Simulation summary

HfZr3STe7 (P3m1) was studied in rVV10, where its B0 equals 30 GPa.
CrN (chromium nitride) (I4/mmm) was studied in HSE06, where its magnetic moment equals 0.00 μB per atom.
CsCo2P2 (I4/mmm) was studied in revTPSS (remark: doubtful: it includes the strain energy of another functional's geometry), where its enthalpy of formation equals -0.54 eV per atom.
Within MACE-MPA-0 (machine-learned potential), ordered ZnS0.6Te0.2Se0.2 (P1) is found to have an enthalpy of formation of -0.70 eV per atom.